Calculated properties

When ZrNbSiGe (Pmm2) (at 3 GPa) is calculated with LDA, the lattice constant a is 3.710 Å, the lattice constant b is 7.448 Å, the lattice constant c is 4.770 Å, the density is 7.177 g/cm³, the mean distance to the nearest neighbour is 2.624 Å and the shortest distance from Ge to its first shell of neighbours is 2.612 Å.
When BAl3As4 (Amm2, #38) (Amm2 order) is calculated with GGA-PBEsol, the lattice constant a is 3.842 Å, the lattice constant b is 7.747 Å, the lattice constant c is 11.02 Å, the density is 3.962 g/cm³ and the mean distance to the nearest neighbour is 2.276 Å.
We ran PBE+D3(BJ) on Sn3S5Se (P3m1, #156) and found that its lattice constant a is 3.696 Å, its lattice constant c is 17.51 Å, its density is 4.773 g/cm³, its mean distance to the nearest neighbour is 2.602 Å, its shortest distance from Sn to its first shell of neighbours is 2.589 Å and its longest distance from Sn to its first shell of neighbours is 2.687 Å.
When Te (C2/m) (at 0.5 GPa) is calculated with GGA-PBEsol, the lattice constant a is 7.483 Å, the lattice constant b is 4.316 Å, the lattice constant c is 5.699 Å, the density is 6.907 g/cm³, the mean distance to the nearest neighbour is 3.091 Å and the shortest distance from Te to its first shell of neighbours is 3.091 Å. In the lab, Te (A8, P3121) at ambient pressure shows a density of 6.23 g/cm³ (X-ray).